Simulation summary

formula, space group, functional, magnetic moment per atom [μ_B/atom]
BiMg2AlS5, "P3m1, no. 156", r²SCAN, 0.0
W2NiIr4Ga, "I4/mmm, no. 139", r²SCAN, 0.0
Mg3Cu2Si, P-3m1, r²SCAN, 0.0
AuIrF8, "C2, no. 5", GGA-PBE, 0.2
Ca3CdPb2, "P-3m1, no. 164", GGA-PBE, 0.0
BaPdGe3, I4mm, GGA-PBE, 0.0
KTlSe2, I-42d, r²SCAN, 0.0
VIrAs, "Pnma, no. 62", r²SCAN, 0.0
Ni12B6Sb, "R-3m, no. 166", GGA-PBE, 0.0
pilsenite (Bi4Te3), -, GGA-PBE, 0.0
PbZr2O6, "P21/c, no. 14", r²SCAN, 0.0
LiVF3, "R-3, no. 148", HSE, 0.0